Computed values

According to PET-MAD-S 1.6 (machine-learned potential), a neutral V_Ba center in BaAu₂ (P6/mmm) (36-atom cell, Ba-rich) has an E_f of 3.82 eV.
At the r2SCAN+D3(BJ) level, a neutral Se_S center in Hf₃SSe₅ (P3m1) (36-atom cell) shows a mean outward displacement of first-shell atoms from the defect site of 0.033 Å and a maximum change in position of a host atom of 0.038 Å.